Computed values

- decomposition of surface-bound BH$_{2}$F to surface-bound BHF and hydrogen adatom on Rh(100): rev-vdW-DF2 (remark: this method missed its lab check; no saddle, as the path falls straight to the products; further bonds break past the saddle) activation energy along the proposed path, from the adsorbed reactant 0.00 eV, peak energy of the proposed reaction pathway with respect to the gaseous reactant -0.10 eV
- the reaction Zr(N(CH3)2)2* → Zr(N(CH3)2)* + N(CH3)2* on Al-terminated D023-ZrAl3(110): r2SCAN+rVV10//rev-vdW-DF2 (remark: the same calculation in rev-vdW-DF2 missed its lab check; a much lower path may exist; no saddle was found on the path) activation energy along the proposed path, from the adsorbed reactant 1.13 eV
- bond scission in MoN(PF$_{3}$)* to give MoN* and PF$_{3}$* on a β-Mo$_{2}$N(001) slab terminated by Mo and N atoms: optB88-vdW//rev-vdW-DF2 (remark: the same calculation in rev-vdW-DF2 missed its lab check; a ligand is bound by another atom than usual; no saddle was found on the path) activation energy along the proposed path, from the adsorbed reactant 0.36 eV
- reaction Cu(hfac)2* → Cu(hfac)* + hfac* on Al/Cu-terminated θ-CuAl2(101), hfac: hexafluoroacetylacetonate: rev-vdW-DF2 (remark: this method missed its lab check; a bond is so stretched that an adsorbate may be little more than its pieces; the program warned about an electronic state; it probably has a faster way to split; no saddle was found on the path; further bonds break past the saddle; the top lies below the separated reactants or products) activation energy along the proposed path, from the adsorbed reactant -0.04 eV
- the reaction Mo(C6H6)2* → Mo(C6H6)* + C6H6* on Mo(321) precovered with 10.8 H per nm², 1.67 nm² cell: rev-vdW-DF2 (remark: this method missed its lab check on clean surfaces' barriers; an adsorbate's ring lies on the surface, and has nearly left its metal; no saddle, and the path may rise further) activation energy along the proposed path, from the adsorbed reactant 0.34 eV
- reaction Hf(HN(CH3)2)(N(CH3)2)2Cp(NH)* → Hf(N(CH3)2)2Cp(NH)* + HN(CH3)2* on Hf/N-terminated HfN(100): optB88-vdW//rev-vdW-DF2 (remark: the same calculation in rev-vdW-DF2 missed its lab check; the barrier may be far too high, as the path may not begin at the reactant's lowest pose; no saddle, as the path falls straight to the products) activation energy along the proposed path, from the adsorbed reactant 0.78 eV
- surface reaction CpAl(CH$_{3}$CH(CH$_{2}$)CH$_{3}$)2(ads) → Al(CH$_{3}$CH(CH$_{2}$)CH$_{3}$)2(ads) + Cp(ads) on Al/Rh-terminated RhAl(110): r2SCAN+rVV10//rev-vdW-DF2 (remark: the same calculation in rev-vdW-DF2 missed its lab check; an adsorbate's ring lies on the surface, and has nearly left its metal; no saddle was found on the path) activation energy along the proposed path, from the adsorbed reactant 0.00 eV
- reaction Co(tmeda)Cl2* → Co(tmeda)Cl* + Cl* on Co(0001), tmeda: tetramethylethylenediamine: rev-vdW-DF2 (remark: this method missed its lab check; a bond is so stretched that an adsorbate may be little more than its pieces; the path may not begin at the reactant's pose; it probably has a faster way to split; no saddle was found on the path; further bonds break past the saddle) activation energy along the proposed path, from the adsorbed reactant 0.10 eV